Computed values

According to DFT (r2SCAN), Rh2Si (No. 225) has an unscreened free-electron (Drude) plasma energy of 7.85 eV, a ħω of the lowest plasmon of 19.79 eV, a localised surface plasmon Q factor (−ε1/ε2) for 633 nm light of 0.77, a solar absorptance αs (opaque) of 29 %, a daylight transmission at 10 nm thickness of 36 % and an average imaginary part of the interband relative permittivity (800–2500 nm) of 18.
According to DFT (r2SCAN), B2O6ScSr (No. 148) has an unscreened free-electron (Drude) plasma energy of 0.78 eV, a lowest of the three principal unscreened plasma energies of 0.42 eV, a ħω of the lowest plasmon of 0.52 eV, a width of the transparent region above the plasmon frequency of 0.04 eV, a solar absorptance αs (opaque) of 89 % and a daylight transmission at 10 nm thickness of 95 %.
At the DFT (r2SCAN) level, Cu3VZn2 (No. 123) shows an unscreened free-electron (Drude) plasma energy of 5.52 eV, a lowest of the three principal unscreened plasma energies of 3.67 eV, a ħω of the lowest plasmon of 13.04 eV, a localised surface plasmon Q factor (−ε1/ε2) for 633 nm light of 0.44, a solar absorptance αs (opaque) of 31 % and a daylight transmission at 10 nm thickness of 24 %.
At the DFT (r2SCAN) level, Mg2Pt3Zn (No. 65) shows an unscreened free-electron (Drude) plasma energy of 6.87 eV, a lowest of the three principal unscreened plasma energies of 6.24 eV, a ħω of the lowest plasmon of 16.56 eV, a localised surface plasmon Q factor (−ε1/ε2) for 633 nm light of 0.51, a solar absorptance αs (opaque) of 33 % and a daylight transmission at 10 nm thickness of 29 %.